First-principles data

CdMn3Te4 (space group P-3m1), +2% uniaxial strain along [11-20]
functional: PBE
remark: not the ground state
net moment: 1.60 μB/atom

monoclinic ordered Sn₀.₅Ge₀.₅Si₂N₄ (space group Pm), uniaxially strained by -1.2% along [100]
functional: PBE+D3
mean electron mass: 0.47 m_e